First-principles data

1. [MoO<sub>3</sub>(C<sub>2</sub>H<sub>3</sub>O<sub>2</sub>)<sub>2</sub>(H<sub>2</sub>O)]²⁻(aq), distorted octahedral, singlet, ligand bound by 2 carboxyl O; ligand, in any protonation state: acetate: B3LYP-D4/C-PCM with no outer waters highest normal-mode frequency (harmonic) 3160 1/cm
2. [TaO(OH)<sub>5</sub>]²⁻(aq), octahedral, singlet: B3LYP-D4/C-PCM with no outer waters highest normal-mode frequency (harmonic) 3825 1/cm